First-principles data

Within r2SCAN+rVV10, Ti2O2N in P-3m1 (remark: the magnetic order is undecided) is found to have a largest atomic moment of 0.18 μB, a magnetisation of 0.13 T, a size of the spin polarisation at Fermi level of 10 % and a lead of parallel spins over the best other order of 0.0 meV per magnetic atom.

CsCaMoF$_{5}$ in Pmmm was studied in r2SCAN+U, where its energy of formation equals -3.13 eV/atom.

Within r2SCAN+rVV10, Ni$_{4}$SiSe in I4/mmm (remark: the magnetic order is undecided) is found to have a net moment of 0.03 μB/atom.

Within HSEsol, TlF in Fm-3m is found to have an energy of formation of -1.63 eV/atom. As measured, it has a formation enthalpy of -326 kJ/mol (NaCl type).

Li$_{2}$BaF$_{4}$ in P6$_{3}$22 was studied in DFT-r2SCAN, where its net moment equals 0.00 μB/atom.

KAlTiO$_{4}$ in R3 was studied in r2SCANh, where its volume equals 17.3 Å³/atom.

Within DFT-r2SCAN, Ce$_{5}$Pa in I4$_{1}$/amd is found to have a volume of 25.3 Å³/atom.

Within DFT-HSE06, TiVO$_{4}$ in P2$_{1}$2$_{1}$2$_{1}$ is found to have a net moment of 0.17 μB/atom.

TlSnSbO$_{6}$ in P4$_{2}$nm was studied in r2SCAN+rVV10, where its density equals 7.95 g/cm³ and its cohesive energy equals 4.36 eV/atom.

FeCrO$_{3}$ in Pnma was studied in DFT-r2SCAN, where its density equals 4.86 g/cm³, its energy above competing phases equals 24 meV/atom and its cohesive energy equals 5.37 eV/atom. Experimentally, FeCrO3 (R-3c) has a density of 5 g/cm³.

Au2ThF6 in Ibam was studied in DFT-HSE06, where its theoretical least direct gap equals 2.24 eV.

Within DFT-r2SCAN, SrCuMn2O6 in C2/m is found to have a net moment of 0.00 μB/atom.